First-principles data

Si in place of one Ir atom 2.2 Å below the Ir(111) surface was studied in r2SCAN+rVV10 on rescaled rev-vdW-DF2 geometries (remark: the same calculation in rev-vdW-DF2 missed its lab check on pure metals), where its E_f(Si_Ir) with respect to solid Si and Ir equals -0.81 eV and its seg. energy (ref. like site at depth 4.4 Å, negative favors this site) equals -0.51 eV.
Within DFT-r2SCAN, 4H-SiC (P63mc) with a substitutional Bi concentration of 3.0×10²¹/cm³ (6.25% of C lattice sites) (periodic array of neutral dopants, site beside 4 Si (hexagonal), at the undoped r2SCAN lattice, site symmetry 3m, no spin-orbit coupling) (remark: not checked against measurements) is found to have a computed band gap of the pristine host of 2.605 eV.
CCCCC(ads) → CCC(ads) + C2(ads) on PtSi(011) with Si termination, axes b < a < c was studied in rev-vdW-DF2 (remark: a much lower path may exist), where its C–C distance at the transition state (breaking bond) equals 2.16 Å, its abs(ν_imag) at the TS, rigid slab equals 419 cm^-1, its net Bader charge on the adsorbate in the activated complex equals -2.58 e and its zero-point energy contribution to the forward activation barrier equals -0.07 eV.
Within HISS, F on O's site in amorphous In-Ga-Zn oxide (In:Ga:Zn = 1:4:1) (at an O site originally bonded to Ga at 1.81 Å, Ga at 1.87 Å, Zn at 1.94 Å) (remark: a learned potential made the glass; not checked against measurements; one site in one model) is found to have a (-1/+1) thermodynamic transition level below the conduction band edge of -0.13 eV.
The reaction Si-H + HCl → Si-Cl + H2 of one molecule with one Si-H bond in hydrogenated amorphous silicon carbide (SiC:H) with 42% H (modelled as Si40C44H60) (at one 1.49 Å bond picked for a low transition state, with the attacked Si bonded to 1 H and 3 C, and the leaving H to 1 Si) was studied in r2SCAN+rVV10 (remark: this method missed its lab check on reaction energies; the glass is a bond-switching model), where its G(products) − G(reactants) at 25 °C with the by-product in the gas phase and each gas at 1 bar equals -0.83 eV, its G(products) − G(reactants) at 400 °C with the by-product in the gas phase and each gas at 1 bar equals -0.75 eV and its G(products) − G(reactants) at 900 °C with the by-product in the gas phase and each gas at 1 bar equals -0.67 eV.
the reaction AlH2(Me-amd)* → AlH(Me-amd)* + H* on Al-terminated RuAl(100) (Me-amd: N,N'-dimethylacetamidinate) was studied in rev-vdW-DF2 (remark: this method missed its lab check), where its activation energy from the adsorbed reactant equals 1.13 eV and its saddle-point energy with respect to the gaseous reactant equals -1.35 eV.
HfI4 adsorbed on non-crystalline Al2O3 with 7.2 surface OH groups per square nanometer (1.11 nm² cell) was studied in optB88-vdW//r2SCAN+rVV10 (remark: not checked against measurements; includes a surface proton's move; one patch of a glass that a learned potential made; the slab has a lower form), where its non-dissociative adsorption energy (negative if bound) equals -2.19 eV.
The reaction HF(g) → HF(surface, split or whole) on rearranged, fluorinated (10-10) surface of wurtzite ZnO with fluorine on it, after adsorbing 6.0 molecules of HF per square nanometer (1.34 nm² cell) was studied in HSE06//r2SCAN+rVV10 (remark: not checked against measurements; a rebuilt layer, which a real surface needn't reach), where its ΔEr averaged over coverage from 0 to this value equals -1.08 eV and its mean energy of reaction for raising the coverage from 4.5 per nm² to this value equals -1.56 eV.